Calculated properties

Compound & Symmetry & Case & Theory & Remark & Step-step repulsion strength A (energy per length A/w² at step spacing w) [meV Å] \\
\hline
Ta & Im-3m & step along [1-10] on the (110) surface, unreconstructed, one layer high & RPBE on rescaled PBEsol geometries & not checked against measurements; not resolved from the numerical error & 42 \\
molybdenum disilicide & - & step running along the [11̄0] direction on the (110) facet, C11b, (1×1), step height one layer & LDA on rescaled PBEsol geometries & not checked against measurements; not converged with the slab's thickness or the k-mesh; fitted to a few narrow terraces & -750 \\